First-principles data

We ran DFT-r2SCAN on a Zn atom (bonded to 5 O; 3.75 Å from the defect) at an O vacancy (charge 0; the missing O was bonded to 1 In and 3 Zn; nearest metals Zn at 1.7 Å, Zn at 1.9 Å, Zn at 2.0 Å, In at 2.6 Å and Zn at 3.1 Å) in amorphous oxide of In and Zn in the atomic ratio 1:5 (remark: not checked against measurements; a learned potential made the glass; it may ionize in a larger cell; with the core hole its sign may differ) and found that its initial-state chemical shift of the Zn 1s binding energy from its mean in the defect-free film is 0.05 eV and its initial-state Zn 1s core-level binding energy shift relative to the same atom in the defect-free structure is 0.12 eV.
When a Zn atom (bonded to 3 O; to 4 O without the defect; 1.43 Å from the defect) at an O vacancy with one H 2.6 Å away (charge -1; as H on metal; the missing O was bonded to 1 Ga and 2 Zn; the metals nearest to the vacant site are Zn at 1.4 Å, Zn at 1.5 Å, Zn at 1.8 Å, Ga at 2.5 Å and Zn at 2.9 Å) in amorphous oxide of Ga and Zn in the atomic ratio 1:5 is calculated with DFT-r2SCAN (remark: not checked against measurements; a learned potential made the glass; it may ionize in a larger cell; metals trap two of the electrons, and in HSE06 such forms are almost never as stable as charge +1; without the cell's charged background, about 0.2 eV higher per unit of positive charge; with the core hole its sign may differ), the initial-state chemical shift of the Zn 1s binding energy from its mean in the defect-free film is 0.43 eV and the initial-state Zn 1s core-level binding energy shift relative to the same atom in the defect-free structure is 0.74 eV.